When an In atom (neighbours O at 2.02, 2.11, 2.11, 2.18 and 2.34 Å; nearest metal Ga at 2.90 Å; 2.34 Å from the defect) at an O vacancy (charge +1; the missing O was bonded to 3 In and 1 Zn; nearest metals Zn at 1.8 Å, In at 2.0 Å, In at 2.3 Å, In at 2.5 Å and Ga at 3.6 Å) in a-InGaZnO4 is calculated with r2SCAN (remark: a learned potential made the glass; this form is never the stable one in HSE06), the net s spin on the atom (in its PAW sphere) is 0.009 electrons, the net p spin on the atom (in its PAW sphere) is 0.010 electrons and the net d spin on the atom (in its PAW sphere) is 0.005 electrons.